Computed values

- β-CaCr2O4: r²SCAN+U shifted to the HSE06 gap refractive index in the long-wavelength limit 2.10, high-frequency dielectric constant ε∞ 4.42, RI at 589 nm 2.15, long-wavelength birefringence 0.051, double refraction for 589 nm light 0.054, Vd 33
- Al4Ba3Ga2 in P-6m2: r²SCAN bulk resistivity times mean free path along the axis where the product is largest 313 ×10⁻¹⁶ Ω m², spin polarisation of the current 14 %
- Au2Pt5Zr in Fmmm: r²SCAN Zr 4d partial density of states at the Fermi level per eV per Zr atom 0.24, Pt 5d partial density of states at the Fermi level per eV per Pt atom 0.45, Au 5d partial density of states at the Fermi level per eV per Au atom 0.11
- Au4BiInSb2 in I4/mmm: r²SCAN g(EF) 0.45 per eV per atom